1. Ti substitution for Si at the (112)[1-10] symmetric tilt GB in C11b-type MoSi2, replacing silicon 2.8 Å from the grain-boundary plane, one solute atom for every 0.82 nm²: DFT (r2SCAN) (remark: not checked against measurements) E_seg vs. substitutional solute in bulk MoSi2 (E_seg < 0: segregation favored) -0.52 eV